Computed values

scalar-relativistic PBE0 run on free pair of neutral nickel and lead atoms, lowest electronic state found, head-on collision, by centre-of-mass energy (remark: not checked against measurements; lacks spin-orbit coupling, which matters here) finished: distance of closest approach (at 1 eV) = 1.905 Å, distance of closest approach (at 3 eV) = 1.806 Å, distance of closest approach (at 10 eV) = 1.626 Å, distance of closest approach (at 30 eV) = 1.406 Å, distance of closest approach (at 100 eV) = 1.143 Å, distance of closest approach (at 300 eV) = 0.902 Å
rev-vdW-DF2 run on Au_3 on 2D hexagonal BN (monolayer), unreacted with the surface (remark: the same calculation in r2SCAN+rVV10 missed its lab check; the flat form may be barely stable, or a saddle; the flat form isn't level) finished: energy of the heaped or upright form less the flat-lying form = -0.31 eV
r2SCAN run on wurtzite ZnO, substitutional Si impurity at the Zn site (Si_Zn), in its lowest form at each charge (remark: not checked against measurements) finished: relaxation volume (charge +2, Fermi level at the valence band top) = 2.0 Å³, relaxation volume (charge +2, Fermi level at the conduction band bottom) = 5.3 Å³, slope of the formation energy with tensile biaxial strain in the (001) plane (charge +2, Fermi level at the valence band top) = -42 meV/%, slope of the formation energy with tensile strain under uniaxial stress along [100] (charge +2, Fermi level at the valence band top) = -11 meV/%
transition-state theory on ωB97M-V//r²SCAN+rVV10 run on a-Al2O3 slab with 7.2 surface OH per nm², reaction O-H* + AlMe2(OiPr) → O-AlMe(OiPr)* + CH4 (AlMe2(OiPr) = isopropoxodimethylaluminium) at a full inhibitor layer of acetic acid (bound by AcOH + OH* → C2H3O2* + H2O; 5.4 per nm²), less one molecule per cell,, 1.11 nm² cell, gas at 10 Pa (remark: not checked against measurements; one patch of a glass that a learned potential made; the reference layer relaxed to a lower form; the slab has a lower form; with estimated vibrations) finished: Arrhenius activation energy of the reaction from the adsorbed state (250 °C) = 1.55 eV, log10 of the rate constant of the reaction from the adsorbed state in s⁻¹ (250 °C) = -1.4, log10 of the reverse rate constant in s⁻¹ (250 °C) = 5.5, log10 of the reaction probability per collision (250 °C) = -6.6
a mean-field microkinetic model on RPBE//rev-vdW-DF2 (worse than guessing on published processes) run on RhAl film grown by thermal ALD from successive RhH(PF3)4, AlCl3 and H2 exposures, in that order, on Al/Rh-terminated RhAl(110), doses: 10 Pa for 2 s then 100 Pa for 10 s then 100 Pa for 10 s, with 5 s purges (remark: this model missed its lab check; growth from the precursor alone may be false; no growth of RhAl; that may be false, as this functional puts deposition too far uphill) finished: net Al growth per cycle (400 °C) = 0.00 atoms/nm², net Rh growth per cycle (400 °C) = 0.00 atoms/nm²
PW6B95-D3(BJ)//ωB97X-D3(BJ) run on gas-phase silyl group transfer between Co(CH2CHCH2)(CO)3 and Si2H6 producing Co(SiH3)(CO)3 and SiH3CH2CHCH2 (remark: not checked against measurements) finished: reaction enthalpy at 298 K = 29.6 kJ/mol
transition-state theory on HSE06-D3(BJ)//r²SCAN+rVV10 run on clean Si0.5Ge0.5(100)-p(2×2) with buckled dimers, reaction B2H6 → B2H5* + H*, 1.22 nm² cell, gas at 10 Pa (remark: r2SCAN+rVV10 missed its lab check on sticking probabilities; a by-product's leaving isn't counted; a lower path may exist; one random arrangement of the alloy; other bonds change too; the product can fall back, so it assumes a further step that takes 1 s) finished: log10 of the net rate per site in s⁻¹, ignoring competing reactions (150 °C) = 4.1, log10 of the net rate per site in s⁻¹, ignoring competing reactions (250 °C) = 1.8, log10 of the net rate per site in s⁻¹, ignoring competing reactions (350 °C) = -0.3, log10 of the net rate per site in s⁻¹, ignoring competing reactions (450 °C) = -1.8
r2SCAN run on amorphous indium gallium zinc oxide with an atomic ratio of In:Ga:Zn = 4:2:3, Ga atom (bonded to 4 O; 3.82 Å from the defect) at interstitial H (charge -1; as H on metal; nearest metals In at 1.9 Å, In at 1.9 Å, Ga at 2.8 Å, Ga at 2.9 Å and In at 3.2 Å) (remark: not checked against measurements; a learned potential made the glass; usually not the lowest form at this charge; without the cell's charged background, about 0.2 eV higher per unit of positive charge; with the core hole its sign may differ) finished: initial-state Ga 1s binding-energy shift (relative to its element's mean in the defect-free film) = 0.09 eV, initial-state Ga 1s binding-energy shift (relative to the same atom without the defect) = -0.03 eV
r²SCAN on r²SCAN+rVV10 geometries run on the 180° domain wall on (21-30) in wurtzite Al0.667Sc0.333N, an IDB* with a kink every 2½ cells, whose step moves those kinks, one random arrangement of 216 sites (remark: not checked against measurements) finished: wall energy = 207 mJ/m²
HSE06 run on c-In2O3, substitutional Cr impurity at the In site (Cr_In), on the In site with 6 O neighbours at a mean 2.19 Å, net spin 1 μB at charge +2 and 2 μB at charge +1 finished: transition level above valence band (+2/+1) = 0.62 eV, transition level below conduction band (+2/+1) = 1.99 eV
PBEsol on rescaled r²SCAN geometries run on tetragonal CuAl2 in I4/mcm, tetragonal, bound F–vacancy pair, with the vacancy on the Cu site,, F next to 2 Al (remark: not checked against measurements; a site further from the vacancy may bind it more) finished: binding energy of interstitial F to the vacancy (positive if they attract, without zero-point energy) = -0.06 eV, binding energy of interstitial F to the vacancy (positive if they attract, with zero-point energy from r2SCAN) = -0.06 eV
PBEsol at r²SCAN's lattice run on monoclinic HfO2 in P21/c, C on O's site next to Si on Hf's site, charge +4, at a 3-fold site of O, C1 symmetry, local vibrational mode: the 2nd highest of 3, mainly a stretch of O-C (remark: its lab check passed, but had no case like this) finished: harmonic wavenumber = 1340 cm-1
PBEsol run on H–Si(110) (one Si–H bond per surface Si), band of the antisymmetric deformation of CH3 bonded to Si (6 modes per cell) at the reacting site after the step Si-H* + SiMe3(NMe2) → Si-SiMe3* + HNMe2, 1.3 nm² cell (remark: the product may have lower forms) finished: harmonic wavenumber (intensity-weighted mean) = 1370 cm-1
r²SCAN-D4/SMD//B3LYP-D4 run on wet-chemical oxidation of the Si-H bond in SiH2F-H with an aqueous H2O2 solution, 3 further explicit waters, etchant at 1 mol/L, multistep oxidation (remark: this method missed its lab check; no saddle was found, so a constrained structure stands in for it; in ωB97M-V/SMD it lies below a neighboring minimum, so is no barrier from that side) finished: Gibbs energy of the first transition state relative to the separated reactants (Si-O forms, 25 °C) = 20.5 kJ/mol
r²SCAN+rVV10 run on atomic Cl adsorbed on bare hexagonal La2O3(0001), coverage 0.83 per nm² (remark: not checked against measurements) finished: adsorption energy (negative if bound) = -1.90 eV, adsorption energy (against half a free Cl2 molecule) = -0.59 eV
collision-limit rate theory on r²SCAN-D4//ωB97X-D3(BJ) run on exchange reaction MoO2I2(g) + AlCl3(g) → MoO2ClI(g) + AlCl2I(g) (remark: not checked against measurements; no saddle was found, and the real rate may be far lower) finished: log10 of an upper bound on the rate constant in cm³ molecule⁻¹ s⁻¹ (100 °C, high-pressure limit) = -10.6, log10 of an upper bound on the rate constant in cm³ molecule⁻¹ s⁻¹ (200 °C, high-pressure limit) = -10.3, log10 of an upper bound on the rate constant in cm³ molecule⁻¹ s⁻¹ (300 °C, high-pressure limit) = -10.1, log10 of an upper bound on the rate constant in cm³ molecule⁻¹ s⁻¹ (400 °C, high-pressure limit) = -9.9
r²SCAN+rVV10 on rev-vdW-DF2 geometries run on unmodified rhodium (111), ordered monolayer of the thiol C12H26S (R-SH → RS* + ½ H2, R = dodecyl), 4.6 molecules per nm², 2 per cell (remark: not checked against measurements) finished: reaction energy per molecule (from the uncoated surface and the gas, negative if favourable) = -3.12 eV, work function of the uncoated surface = 5.25 eV
ωB97M-V/C-PCM//B3LYP-D4 run on transformation of H2O2 plus SnH3(GeH3) into H2O plus SnH3(OGeH3) under aqueous conditions, undissociated molecules at 1 mol/L in pure water, no explicit solvent (remark: checked against only a few measurements) finished: Gibbs energy of reaction at 25 °C = -322.1 kJ/mol
HSE06 + Boltzmann transport with a constant mean free path run on LaIrSi-type BaPtAs, r2SCAN structure (remark: not checked against measurements; without dispersion, so weakly bound layers or chains may lie too far apart) finished: transverse orbital magnetoresistance Δρ/ρ (averaged over three axes, with field times mean free path at 100 T nm) = 3.4 %, transverse orbital magnetoresistance Δρ/ρ (averaged over three axes, with field times mean free path at 1000 T nm) = 180 %, longitudinal orbital magnetoresistance Δρ/ρ (averaged over three axes, with field times mean free path at 100 T nm) = 0.73 %, longitudinal orbital magnetoresistance Δρ/ρ (averaged over three axes, with field times mean free path at 1000 T nm) = 9.0 %
HSE06 run on Sn replacing Ga, with added F, close to the interface of the a-SiO2/a-InGaZnO4 heterostructure, model no. 2, 2.5 Å into the amorphous InGaZnO4 from interface 1 (remark: one site in one model; shallow levels aren't counted; includes a wider rearrangement of the stack; its depth differs with its charge) finished: stable charge with the Fermi level at the VBM of amorphous InGaZnO4 = 2 e, stable charge with the Fermi level at the CBM of amorphous InGaZnO4 = 0.00 e
harmonic transition-state theory on rev-vdW-DF2 run on reaction Ir(acac)(CO)2* → Ir(acac)(CO)* + CO* on Ir(111), acac: acetylacetonate (remark: this method missed its lab check on barriers) finished: log10 of the forward rate constant in s⁻¹ (200 °C) = 7.6, log10 of the forward rate constant in s⁻¹ (300 °C) = 8.3, log10 of the forward rate constant in s⁻¹ (400 °C) = 8.8, log10 of the backward rate constant in s⁻¹ (300 °C, per site at unit coverages) = 7.1, log10 of the reaction probability per collision from the gas (300 °C) = 0.0
rev-vdW-DF2//PBE0-D3(BJ) run on the gas-phase reaction Rh2Cl6 → 2 RhCl3 (remark: not checked against measurements; a ground state's spin is unsure) finished: dissociation enthalpy at 298 K = 154.2 kJ/mol
ωB97M-V/SMD//B3LYP-D4 with no outer waters run on [Ce(C2H4NO2)(OH)(H2O)5]⁺(aq), distorted dodecahedral, doublet, ligand bound by 1 amine N and 1 carboxyl O; ligand, in any protonation state: glycinate finished: Wiberg bond order from Ce to the ligand's carboxyl O = 0.41, Wiberg bond order from Ce to the ligand's amine N = 0.31, Wiberg bond order from Ce to hydroxide = 0.80, lowest Wiberg bond order from Ce to water = 0.23, highest Wiberg bond order from Ce to water = 0.28
r2SCAN run on amorphous In-Zn oxide (In:Zn = 1:2), O atom (bonded to 4 Zn at 1.97 to 2.02 Å), defect-free, quenched sample 1 (remark: such values missed their lab check; a learned potential made the glass) finished: quadrupole coupling C_Q of ¹⁷O = 2.63 MHz, field-gradient asymmetry η = 0.45